Relaxed structures from a DFT study of 4H-SiC (P63mc) with Sb on 0.781% of the C sites (3.8×10²⁰ cm⁻³); periodic array of neutral dopants, site beside 4 Si (hexagonal), at the undoped r2SCAN lattice

They can include metastable forms, forms that only their symmetry keeps from distorting, and reference structures, such as a clean host or a free molecule. Many lattices were held, and may come from another functional.

A doped cell (127 C, 1 Sb and 128 Si atoms), relaxed in r2SCAN on the undoped crystal's lattice:
256
Lattice="12.3113 0 0 -6.1556 10.6619 0 0 0 20.1545" pbc="T T T"
Si 0.004 0.002 0.013
Si 3.085 -0.001 0.021
Si 6.148 -0.001 0.021
Si 9.23 0.002 0.013
Si -1.539 2.669 0.01
Si 1.542 2.672 0.021
Si 4.617 2.665 0.015
Si 7.692 2.672 0.021
Si -3.077 5.331 0.004
Si -0.001 5.331 0.004
Si 3.073 5.325 0.021
Si 6.16 5.325 0.021
Si -4.614 7.995 0.01
Si -1.539 7.996 0.004
Si 1.536 7.995 0.01
Si 4.617 7.992 0.013
C 0.001 0 1.896
C 9.233 0 1.896
C -1.539 2.667 1.894
C 1.538 2.669 1.901
C 4.617 2.665 1.898
C 7.695 2.669 1.901
C -3.077 5.332 1.89
C -0.001 5.332 1.89
C 3.074 5.329 1.901
C 6.159 5.329 1.901
C -4.615 7.995 1.894
C -1.539 7.995 1.89
C 1.537 7.995 1.894
C 4.617 7.996 1.896
C -3.075 10.659 1.901
C -0.003 10.659 1.901
Si -0.001 1.778 2.524
Si 3.078 1.777 2.526
Si 6.156 1.777 2.526
Si 9.234 1.778 2.524
Si -1.539 4.444 2.522
Si 1.535 4.445 2.527
Si 4.617 4.442 2.526
Si 7.698 4.445 2.527
Si -3.076 7.107 2.522
Si -0.002 7.107 2.522
Si 3.076 7.108 2.524
Si 6.157 7.108 2.524
Si -4.616 9.772 2.524
Si -1.539 9.769 2.527
Si 1.538 9.772 2.524
Si 4.617 9.773 2.523
C -0.001 1.778 4.414
C 3.078 1.777 4.416
C 6.156 1.777 4.416
C 9.234 1.778 4.414
C -1.539 4.444 4.414
C 1.536 4.444 4.415
C 4.617 4.443 4.416
C 7.698 4.444 4.415
C -3.076 7.107 4.414
C -0.002 7.107 4.414
C 3.077 7.108 4.414
C 6.157 7.108 4.414
C -4.616 9.772 4.414
C -1.539 9.77 4.415
C 1.538 9.772 4.414
C 4.617 9.773 4.413
Si 0.001 0 5.032
Si 9.233 0 5.032
Si -1.539 2.668 5.034
Si 1.538 2.668 5.033
Si 4.617 2.665 5.036
Si 7.696 2.668 5.033
Si -3.076 5.332 5.039
Si -0.001 5.332 5.039
Si 3.075 5.331 5.033
Si 6.158 5.331 5.033
Si -4.615 7.995 5.034
Si -1.539 7.995 5.039
Si 1.537 7.995 5.034
Si 4.617 7.996 5.032
Si -3.076 10.66 5.033
Si -0.002 10.66 5.033
C 0.003 0.001 6.916
C 9.231 0.001 6.916
C -1.539 2.669 6.919
C 1.539 2.67 6.916
C 4.617 2.665 6.921
C 7.695 2.67 6.916
C -3.077 5.332 6.927
C -0.001 5.332 6.927
C 3.074 5.329 6.916
C 6.16 5.329 6.916
C -4.613 7.994 6.919
C -1.539 7.995 6.927
C 1.535 7.994 6.919
C 4.617 7.994 6.916
C -3.074 10.659 6.916
C -0.004 10.659 6.916
Si 1.549 0.894 7.532
Si 4.617 0.889 7.548
Si 7.685 0.894 7.532
Si 10.772 0.893 7.536
Si 3.078 3.554 7.548
Si 6.156 3.554 7.548
Si 4.617 6.208 7.532
Si 3.074 8.883 7.536
Si 6.16 8.883 7.536
Si 0 3.555 7.553
Si 9.234 3.555 7.553
Si -1.539 6.219 7.558
Si 1.538 6.219 7.553
Si 7.695 6.219 7.553
Si -3.077 8.884 7.553
Si -0.001 8.884 7.553
C 1.562 0.902 9.413
C 4.617 0.89 9.441
C 7.672 0.902 9.413
C 10.772 0.893 9.426
C 0 3.554 9.449
C 3.079 3.553 9.441
C 6.154 3.553 9.441
C 9.233 3.554 9.449
C 1.539 6.219 9.449
C 4.617 6.193 9.413
C 7.694 6.219 9.449
C -3.078 8.885 9.449
C 0 8.885 9.449
C 3.074 8.883 9.426
C 6.16 8.883 9.426
C -1.539 6.219 9.453
Si 0.032 0.019 10.001
Si 9.201 0.019 10.001
Si 4.617 7.959 10.001
Si 3.084 0.003 10.063
Si 6.15 0.003 10.063
Si -1.539 2.665 10.068
Si 1.545 2.669 10.063
Si 4.617 2.665 10.066
Si 7.689 2.669 10.063
Si -3.078 5.331 10.075
Si 0.001 5.331 10.075
Si 3.078 5.324 10.063
Si 6.156 5.324 10.063
Si -4.617 7.997 10.068
Si -1.539 7.997 10.075
Si 1.539 7.997 10.068
C 0.048 0.028 11.869
C 9.185 0.028 11.869
C 4.617 7.94 11.869
C 3.083 0.006 11.953
C 6.15 0.006 11.953
C 1.546 2.667 11.953
C 4.617 2.665 11.956
C 7.687 2.667 11.953
C 10.772 2.662 11.968
C -3.079 5.33 11.966
C 0.001 5.33 11.966
C 3.08 5.324 11.953
C 6.153 5.324 11.953
C -1.539 7.997 11.966
C 1.542 7.998 11.968
C 7.692 7.998 11.968
Si 4.617 9.773 12.17
Si 0.014 1.784 12.58
Si 3.082 1.779 12.591
Si 6.152 1.779 12.591
Si 9.22 1.784 12.58
Si -1.539 4.444 12.598
Si 1.541 4.441 12.59
Si 4.617 4.438 12.591
Si 7.692 4.441 12.59
Si -3.077 7.107 12.598
Si -0.001 7.107 12.598
Si 3.078 7.093 12.58
Si 6.155 7.093 12.58
Si -4.604 9.781 12.58
Si -1.539 9.776 12.59
Si 1.526 9.781 12.58
C 3.086 1.782 14.492
C 6.147 1.782 14.492
C 0.045 1.852 14.488
C 9.189 1.852 14.488
C -1.539 4.445 14.492
C 1.535 4.445 14.488
C 4.617 4.433 14.492
C 7.698 4.445 14.488
C 3.035 7.031 14.488
C 6.198 7.031 14.488
C -3.076 7.107 14.492
C -0.002 7.107 14.492
C -4.529 9.775 14.488
C -1.539 9.769 14.488
C 1.451 9.775 14.488
Sb 4.617 9.773 14.493
Si 3.127 0.006 15.124
Si 6.106 0.006 15.124
Si -1.539 2.677 15.124
Si 1.568 2.705 15.124
Si 4.617 2.665 15.124
Si 7.665 2.705 15.124
Si -3.075 5.332 15.119
Si -0.003 5.332 15.119
Si 3.058 5.286 15.124
Si 6.175 5.286 15.124
Si -4.606 7.99 15.124
Si -1.539 7.993 15.119
Si 1.529 7.99 15.124
Si 0.344 0.199 15.273
Si 8.889 0.199 15.273
Si 4.617 7.599 15.273
C 3.087 0.004 17.018
C 6.147 0.004 17.018
C -1.539 2.666 17.01
C 1.547 2.671 17.018
C 4.617 2.665 17.016
C 7.687 2.671 17.018
C -3.079 5.331 17.007
C 0.001 5.331 17.007
C 3.077 5.321 17.018
C 6.157 5.321 17.018
C -4.616 7.996 17.01
C -1.539 7.997 17.007
C 1.538 7.996 17.01
C 0.046 0.027 17.099
C 9.187 0.027 17.099
C 4.617 7.943 17.099
Si 0.005 3.557 17.644
Si 9.228 3.557 17.644
Si -1.539 6.219 17.635
Si 1.539 6.213 17.644
Si 7.695 6.213 17.644
Si -3.072 8.888 17.644
Si -0.006 8.888 17.644
Si 1.577 0.91 17.699
Si 4.617 0.889 17.655
Si 7.657 0.91 17.699
Si 10.772 0.901 17.662
Si 3.079 3.554 17.655
Si 6.155 3.554 17.655
Si 4.617 6.176 17.699
Si 3.067 8.879 17.662
Si 6.166 8.879 17.662
C 4.617 0.89 19.546
C 10.772 0.891 19.547
C 0.001 3.553 19.537
C 3.079 3.553 19.546
C 6.154 3.553 19.546
C 9.232 3.553 19.537
C -1.539 6.219 19.53
C 1.54 6.219 19.537
C 7.693 6.219 19.537
C -3.078 8.887 19.537
C 0 8.887 19.537
C 3.076 8.884 19.547
C 6.158 8.884 19.547
C 1.555 0.898 19.573
C 7.678 0.898 19.573
C 4.617 6.201 19.573

A doped cell (127 C, 1 Sb and 128 Si atoms), relaxed in r2SCAN on the undoped crystal's lattice:
256
Lattice="12.3113 0 0 -6.1556 10.6619 0 0 0 20.1545" pbc="T T T"
Si 0 0 0.004
Si 3.079 0 0.004
Si 6.156 0.001 0.006
Si 9.232 0 0.004
Si -1.54 2.666 0.004
Si 1.54 2.666 0.004
Si 4.619 2.667 0.009
Si 7.692 2.667 0.009
Si -3.078 5.331 0.006
Si 0 5.333 0.002
Si 3.078 5.331 0.006
Si 6.156 5.328 0.009
Si -4.616 7.995 0.004
Si -1.537 7.996 0.002
Si 1.537 7.996 0.002
Si 4.616 7.995 0.004
C 0 0 1.888
C 3.079 0 1.889
C 6.156 0 1.889
C 9.233 0 1.889
C -1.539 2.666 1.889
C 1.539 2.666 1.889
C 4.618 2.666 1.892
C 7.693 2.666 1.892
C -3.078 5.331 1.889
C 0 5.333 1.886
C 3.078 5.331 1.889
C 6.156 5.329 1.892
C -4.616 7.996 1.889
C -1.537 7.996 1.886
C 1.537 7.996 1.886
C 4.616 7.996 1.889
Si 0 1.777 2.514
Si 3.079 1.778 2.516
Si 6.156 1.777 2.521
Si 9.232 1.778 2.516
Si -1.538 4.445 2.515
Si 1.538 4.445 2.515
Si 4.617 4.443 2.521
Si 7.695 4.443 2.521
Si -3.075 7.107 2.515
Si 0 7.108 2.518
Si 3.075 7.107 2.515
Si 6.156 7.106 2.516
Si -4.616 9.773 2.514
Si -1.537 9.771 2.515
Si 1.537 9.771 2.515
Si 4.616 9.773 2.514
C 0 1.778 4.406
C 3.079 1.778 4.407
C 6.156 1.776 4.413
C 9.232 1.778 4.407
C -1.538 4.448 4.404
C 1.538 4.448 4.404
C 4.616 4.443 4.413
C 7.695 4.443 4.413
C -3.072 7.106 4.404
C 0 7.108 4.411
C 3.072 7.106 4.404
C 6.156 7.106 4.407
C -4.616 9.773 4.406
C -1.535 9.77 4.404
C 1.535 9.77 4.404
C 4.616 9.773 4.406
Si 0 0 5.02
Si -1.54 2.674 5.016
Si 1.54 2.674 5.016
Si 4.617 2.666 5.034
Si 7.694 2.666 5.034
Si -3.076 5.332 5.031
Si 0 5.333 5.032
Si 3.076 5.332 5.031
Si 6.156 5.33 5.034
Si -4.61 7.991 5.016
Si -1.537 7.995 5.032
Si 1.537 7.995 5.032
Si 4.61 7.991 5.016
Si -3.07 10.658 5.016
Si 0 10.66 5.031
Si 3.07 10.658 5.016
C 0 0 6.924
C -1.542 2.684 6.895
C 1.542 2.684 6.895
C 4.618 2.666 6.921
C 7.694 2.666 6.921
C -3.076 5.332 6.919
C 0 5.333 6.922
C 3.076 5.332 6.919
C 6.156 5.33 6.921
C -4.602 7.985 6.895
C -1.537 7.995 6.922
C 1.537 7.995 6.922
C 4.602 7.985 6.895
C -3.061 10.655 6.895
C 0 10.66 6.919
C 3.061 10.655 6.895
Si 1.582 0.913 7.483
Si 4.623 0.889 7.546
Si 7.688 0.889 7.546
Si 10.729 0.913 7.483
Si 0 3.557 7.542
Si 3.081 3.559 7.546
Si 9.23 3.559 7.546
Si 4.614 6.214 7.546
Si 7.697 6.214 7.546
Si 6.156 8.835 7.483
Si -3.075 8.883 7.542
Si 3.075 8.883 7.542
Si 6.156 3.554 7.555
Si -1.539 6.219 7.554
Si 1.539 6.219 7.554
Si 0 8.885 7.554
C 1.592 0.919 9.356
C 4.622 0.889 9.443
C 7.69 0.889 9.443
C 10.72 0.919 9.356
C 0 3.555 9.444
C 3.081 3.558 9.443
C 9.23 3.558 9.443
C 4.615 6.215 9.443
C 7.696 6.215 9.443
C 6.156 8.824 9.356
C -3.077 8.884 9.444
C 3.077 8.884 9.444
C 6.156 3.554 9.452
C -1.54 6.219 9.451
C 1.54 6.219 9.451
C 0 8.886 9.451
Si 0 0 9.599
Si 6.156 0.001 10.071
Si -1.545 2.679 10.061
Si 1.545 2.679 10.061
Si 4.616 2.665 10.075
Si 7.695 2.665 10.075
Si 0 5.336 10.077
Si 3.079 5.33 10.071
Si 6.156 5.332 10.075
Si 9.233 5.33 10.071
Si -4.608 7.985 10.061
Si -1.534 7.994 10.077
Si 1.534 7.994 10.077
Si 4.608 7.985 10.061
Si -3.063 10.66 10.061
Si 3.063 10.66 10.061
Sb 0 0 11.918
C 3.165 0.005 11.963
C 6.156 0.008 11.96
C 9.146 0.005 11.963
C 1.587 2.738 11.963
C 4.62 2.667 11.967
C 7.691 2.667 11.967
C 10.724 2.738 11.963
C 0 5.336 11.969
C 3.084 5.327 11.96
C 6.156 5.327 11.967
C 9.227 5.327 11.96
C 4.578 7.918 11.963
C 7.734 7.918 11.963
C -1.535 7.994 11.969
C 1.535 7.994 11.969
Si 3.09 1.784 12.611
Si 6.156 1.782 12.6
Si 9.221 1.784 12.611
Si 4.621 4.44 12.6
Si 7.69 4.44 12.6
Si -1.565 4.484 12.6
Si 1.565 4.484 12.6
Si -3.055 7.065 12.6
Si 0 7.108 12.596
Si 3.055 7.065 12.6
Si 6.156 7.094 12.611
Si -1.49 9.775 12.6
Si 1.49 9.775 12.6
Si 0 2.164 12.739
Si -4.281 9.58 12.739
Si 4.281 9.58 12.739
C 3.074 1.775 14.508
C 6.156 1.777 14.497
C 9.237 1.775 14.508
C -1.544 4.45 14.499
C 1.544 4.45 14.499
C 4.617 4.442 14.497
C 7.695 4.442 14.497
C -3.074 7.1 14.499
C 0 7.108 14.493
C 3.074 7.1 14.499
C 6.156 7.112 14.508
C -1.53 9.774 14.499
C 1.53 9.774 14.499
C 0 1.833 14.575
C -4.568 9.745 14.575
C 4.568 9.745 14.575
Si 0 0 15.119
Si 6.156 0.004 15.131
Si 4.619 2.667 15.126
Si 7.692 2.667 15.126
Si 0 5.335 15.123
Si 3.081 5.329 15.131
Si 6.156 5.328 15.126
Si 9.23 5.329 15.131
Si -1.535 7.994 15.123
Si 1.535 7.994 15.123
Si 3.106 0.005 15.163
Si 9.206 0.005 15.163
Si 1.557 2.687 15.163
Si 10.754 2.687 15.163
Si 4.607 7.97 15.163
Si 7.704 7.97 15.163
C 0 0 17.007
C 3.088 0.005 17.035
C 6.156 0.003 17.017
C 9.223 0.005 17.035
C 1.548 2.672 17.035
C 4.618 2.666 17.014
C 7.693 2.666 17.014
C 10.763 2.672 17.035
C 0 5.331 17.01
C 3.08 5.329 17.017
C 6.156 5.329 17.014
C 9.231 5.329 17.017
C -1.539 7.996 17.01
C 1.539 7.996 17.01
C 4.616 7.985 17.035
C 7.696 7.985 17.035
Si 1.541 0.89 17.649
Si 10.77 0.89 17.649
Si 6.156 3.554 17.644
Si -1.54 6.219 17.642
Si 1.54 6.219 17.642
Si 0 8.886 17.642
Si 6.156 8.883 17.649
Si 4.623 0.893 17.655
Si 7.689 0.893 17.655
Si 0 3.558 17.651
Si 3.085 3.557 17.655
Si 9.226 3.557 17.655
Si 4.618 6.212 17.655
Si 7.693 6.212 17.655
Si -3.074 8.883 17.651
Si 3.074 8.883 17.651
C 1.538 0.888 19.538
C 4.619 0.891 19.542
C 7.692 0.891 19.542
C 10.773 0.888 19.538
C 0 3.556 19.539
C 3.081 3.554 19.542
C 6.156 3.554 19.536
C 9.23 3.554 19.542
C -1.54 6.219 19.533
C 1.54 6.219 19.533
C 4.618 6.216 19.542
C 7.693 6.216 19.542
C -3.076 8.884 19.539
C 0 8.886 19.533
C 3.076 8.884 19.539
C 6.156 8.886 19.538
